{"compound": "IrGa2", "space_group": "C2/m, #12", "method": "MACE-MPA-0 (machine-learned potential)", "B_0 [GPa]": 123}
{"compound": "C10H4Sb2S2", "space_group": "P21/c, #14", "method": "HSE06+D3(BJ)", "remark": "doubtful", "theoretical band gap E_g [eV]": 0.32}
{"compound": "FeAlGe", "space_group": "Pnma, #62", "method": "DFT-PBEsol", "density of electronic states g(E) within roughly 0.4 eV on either side of the Fermi level [states/eV per atom]": 0.284, "near-E_F spin polarization [%]": 29.96, "Hill shear modulus [GPa]": 82.08, "Young's modulus (Voigt–Reuss–Hill average) [GPa]": 208.8, "maximum site-projected spin moment [μ_B]": 1.135, "energy difference ΔE with respect to the P4/nmm phase [meV atom⁻¹]": 86.99}
{"compound": "Ca4Sn2S3O5", "space_group": "Pm, #6", "system": "-0.5% (001) biaxial strain", "method": "DFT-PBEsol", "energy relative to the unstrained structure [meV atom⁻¹]": 0.489, "⟨σ_∥⟩ (tension positive) [GPa]": -0.742}
{"compound": "Mo2NiCuAl4", "space_group": "Amm2, #38", "method": "PET-OMat-S (machine-learned potential)", "ΔH_f [eV atom⁻¹]": -0.23}
{"compound": "Ti2C", "space_group": "P-3m1, #164", "method": "DFT-PBEsol", "density of electronic states g(E) within roughly 0.2 eV on either side of the Fermi level [states/eV per atom]": 0.760, "mean Fermi velocity ⟨v_F⟩ [10⁵ m/s]": 2.472, "Hill shear modulus [GPa]": 64.45, "Young's modulus (Voigt–Reuss–Hill average) [GPa]": 167.8, "elastic stiffness constant C11 [GPa]": 351.5, "elastic stiffness constant C12 [GPa]": 60.62}
{"compound": "MnPd2Ni6", "space_group": "C2/m", "method": "DFT-PBEsol", "theoretical band gap E_g [eV]": 0.00}
{"compound": "TaTi2S2Se4", "space_group": "Cm, #8", "system": "-0.5% (001) biaxial strain", "method": "r2SCAN+D3(BJ)", "maximum distance from Ta to its first-shell neighbors [angstrom]": 2.587, "ε_zz (z normal to the (001) plane) [%]": 0.240}
{"compound": "MnFe4Co4Ni", "space_group": "P4mm, #99", "method": "PET-OMat-S (machine-learned potential)", "remark": "without LO-TO splitting", "highest-frequency Γ mode without LO–TO splitting [cm^-1]": 294}
{"compound": "Pb4SSe3", "space_group": "Cmmm", "method": "M06-SX", "remark": "doubtful", "effective mass of electrons [m_0]": 0.16}
{"compound": "Ag2NiAu", "space_group": "P4/mmm", "system": "at 1.5 GPa", "method": "DFT-PBEsol", "volume [Å3/atom]": 15.0}
{"compound": "Mg2GaAl3O8", "space_group": "R3m", "method": "SevenNet-l3i5 (machine-learned potential)", "elastic stiffness constant C44 [GPa]": 78.67, "ν_VRH": 0.278, "speed of sound (longitudinal, polycrystalline) [km/s]": 8.776, "S-wave velocity of the polycrystalline material [km/s]": 4.865, "Debye temperature Θ_D from the average sound velocity [K]": 751.2}